Computed values

GaF3(01-12) at its fivefold site, reaction Ga* + 3 F* + 2 Htfac(g) → Ga vacancy + GaF(tfac)2(g) + 2 HF(g) (tfac = trifluoroacetylacetonate) at a top Ga atom (originally bonded to 5 F), 2.01 nm² cell / ωB97M-V//r²SCAN+rVV10 (remark: r2SCAN+rVV10 missed its lab check on which materials etch) / overall reaction energy per removed atom: 3.40 eV
alpha-AlF₃ (011̄2), 5-fold coordinated site, reaction Al* + 3 F* + 2 N2H4(g) → Al vacancy + AlF3(N2H4)2(g) at a top Al atom (originally bonded to 5 F), 1.92 nm² cell / RPBE//r²SCAN+rVV10 (remark: not checked against measurements) / overall reaction energy per removed atom: 1.12 eV